rev-vdW-DF2 gives the (111) surface of Ni2Si (Pnma) (outer planes as cut: Si/Si/Ni/Ni at depths of 0.0/0.2/0.8/0.9 Å, axes: 5.0 × 3.7 × 7.0 Å) (remark: not checked against measurements) a work function Φ of 5.04 eV. Experiment gives Ni2Si (Pnma) a work function of 4.9 eV.